Computed values

When an In atom (neighbours O at 2.00, 2.05, 2.09 and 2.21 Å; nearest metal Zn at 2.96 Å; 2.36 Å from the defect) at an O vacancy (charge +2; the missing O was bonded to 3 In and 1 Zn; nearest metals In at 2.2 Å, Zn at 2.3 Å, In at 2.4 Å, In at 2.6 Å and Ga at 3.1 Å) in InGaZnO4 in the amorphous state is calculated with HSE06 on r2SCAN geometries (remark: such values missed their lab check, which had only other elements; a learned potential made the glass), the indium-115 quadrupolar coupling C_Q is -420 MHz and the EFG tensor asymmetry is 0.64.
When an In atom (bonded to 5 O; to 6 O without the defect; 3.75 Å from the defect) at an O vacancy holding two H (charge 0; as two H on metals; the missing O was bonded to 3 In and 1 Ga; nearest metals Ga at 1.8 Å, In at 2.3 Å, In at 2.7 Å, In at 2.7 Å and In at 3.4 Å) in amorphous indium gallium zinc oxide with an atomic ratio of In:Ga:Zn = 3:1:1 is calculated with HSE06 on r2SCAN geometries (remark: such values missed their lab check, which had only other elements; a learned potential made the glass), the indium-115 quadrupolar coupling C_Q is 219 MHz.
We ran r²SCAN on an In atom (bonded to 5 O at 2.06 to 2.31 Å) in a-InZnO (In:Zn = 5:1) (quenched sample no. 2, free of defects) (remark: such values missed their lab check, which had only other elements; a learned potential made the glass) and found that its indium-115 quadrupolar coupling C_Q is 202 MHz and its EFG tensor asymmetry is 0.60.
When an In atom (bonded to 7 O; to 6 O without the defect; 3.69 Å from the defect) at interstitial H (charge -1; as H on metal; nearest metals In at 1.9 Å, In at 1.9 Å, In at 3.0 Å, In at 3.1 Å and In at 3.4 Å) in a-InZnO (In:Zn = 2:1) is calculated with LAK on r2SCAN geometries (remark: such values missed their lab check, which had only other elements; a learned potential made the glass; the structure isn't a minimum in HSE06; usually not the lowest form at this charge), the indium-115 quadrupolar coupling C_Q is -199 MHz.
We ran HSE06 on r2SCAN geometries on an In atom (bonded to 5 O at 2.04 to 2.27 Å) in amorphous indium gallium zinc oxide with an atomic ratio of In:Ga:Zn = 2:1:1 (quenched sample no. 6, free of defects) (remark: such values missed their lab check, which had only other elements; a learned potential made the glass) and found that its indium-115 quadrupolar coupling C_Q is 208 MHz.
We ran HSE06 on r2SCAN geometries on an In atom (bonded to 5 O at 2.07 to 2.23 Å) in amorphous indium gallium zinc oxide with an atomic ratio of In:Ga:Zn = 4:2:3 (quenched sample no. 2, free of defects) (remark: such values missed their lab check, which had only other elements; a learned potential made the glass; the sign means little, as η is near 1) and found that its indium-115 quadrupolar coupling C_Q is -170 MHz.
When an In atom (neighbours O at 2.03, 2.10, 2.19 and 2.31 Å; H at 1.85 Å; nearest metal Ga at 3.16 Å; 1.85 Å from the defect) at an O vacancy holding one H (charge +1; as H on metal; the missing O was bonded to 4 In; nearest metals In at 2.0 Å, In at 2.3 Å, In at 2.6 Å, In at 2.7 Å and Ga at 3.4 Å) in amorphous indium gallium zinc oxide with an atomic ratio of In:Ga:Zn = 10:1:1 is calculated with r²SCAN (remark: such values missed their lab check, which had only other elements; a learned potential made the glass), the indium-115 quadrupolar coupling C_Q is -273 MHz and the EFG tensor asymmetry is 0.37.
We ran LAK on r2SCAN geometries on an In atom (bonded to 6 O at 2.05 to 2.25 Å) in amorphous In2O3 (defect-free, quenched sample 4) (remark: such values missed their lab check, which had only other elements; a learned potential made the glass; the sign means little, as η is near 1) and found that its indium-115 quadrupolar coupling C_Q is 166 MHz.
When an In atom (bonded to 5 O and 1 H; to 6 O without the defect; 1.88 Å from the defect) at an O vacancy holding two H (charge 0; as two H on metals; the missing O was bonded to 3 In and 1 Ga; nearest metals Ga at 1.9 Å, In at 2.3 Å, In at 2.6 Å, In at 2.6 Å and Ga at 3.3 Å) in amorphous indium gallium zinc oxide with an atomic ratio of In:Ga:Zn = 2:1:2 is calculated with r²SCAN (remark: such values missed their lab check, which had only other elements; a learned potential made the glass), the indium-115 quadrupolar coupling C_Q is -224 MHz and the EFG tensor asymmetry is 0.58.
When an In atom (bonded to 5 O; 3.77 Å from the defect) at an O vacancy holding one H (charge +1; as H on metal; the missing O was bonded to 3 In and 1 Ga; nearest metals Ga at 2.1 Å, In at 2.2 Å, In at 2.3 Å, In at 2.6 Å and Zn at 3.6 Å) in amorphous indium gallium zinc oxide with an atomic ratio of In:Ga:Zn = 3:2:1 is calculated with LAK on r2SCAN geometries (remark: such values missed their lab check, which had only other elements; a learned potential made the glass), the indium-115 quadrupolar coupling C_Q is -221 MHz.
We ran HSE06 on r2SCAN geometries on an In atom (neighbours O at 2.12, 2.13, 2.15, 2.22 and 2.26 Å; H at 1.83 Å; nearest metal Ga at 3.06 Å; 1.83 Å from the defect) at interstitial H (charge -1; as H on metal; nearest metals In at 1.8 Å, Ga at 2.3 Å, Ga at 2.9 Å, In at 3.0 Å and Ga at 3.2 Å) in a-InGaO (In:Ga = 1:1) (remark: such values missed their lab check, which had only other elements; a learned potential made the glass; usually not the lowest form at this charge) and found that its indium-115 quadrupolar coupling C_Q is -184 MHz and its EFG tensor asymmetry is 0.41.
When an In atom (bonded to 5 O; 2.41 Å from the defect) at an O vacancy (charge +2; the missing O was bonded to 1 In, 1 Ga and 2 Zn; nearest metals Ga at 1.9 Å, In at 2.4 Å, Zn at 2.4 Å, Zn at 2.9 Å and Zn at 3.0 Å) in amorphous In-Ga-Zn oxide (In:Ga:Zn = 3:1:2) is calculated with HSE06 on r2SCAN geometries (remark: such values missed their lab check, which had only other elements; a learned potential made the glass; includes a lasting rearrangement of the glass), the indium-115 quadrupolar coupling C_Q is -298 MHz.